First-principles data

LiNbO3-type MgTiO3 [R3c], Sr substituting for Ti, 1 in 8 by GGA-PBEsol → calculated largest E_g near the Fermi energy 2.745 eV, calculated electronic gap between occupied and empty levels 0.092 eV [observed: undoped MgTiO3 (R-3): band gap = 3.7 eV (298 K)]
Ba2Pt3Ga [Pmm2], point defect Ba_i (q = 0), 24-site supercell, all Δμ = 0 relative to the elemental phases by r²SCAN+SOC (remark: doubtful: it includes the strain energy of another functional's geometry) → formation enthalpy 1.8 eV
Ta4FeP [P4/mcc], point defect Pt_Fe, 1-in-4 replacement by r²SCAN+rVV10 → ΔE_sub -1.1 eV
Sr5Ga2Sn [Fmmm], point defect V_Sr (q = 0) (8-fold site), periodic cell with 32 atoms by LDA → density of states N(E) averaged over approximately E_F ± 0.4 eV 0.766 states/eV per atom